First-principles data

Mg2ZnSb2 (space group P3m1) by HSE06 -> ion-clamped dielectric constant 14.2, RI 3.77, refractive index anisotropy (Δn) 0.146, sub-gap reflectivity R 0.337, electronic polarizability 24.0 Å³ per formula unit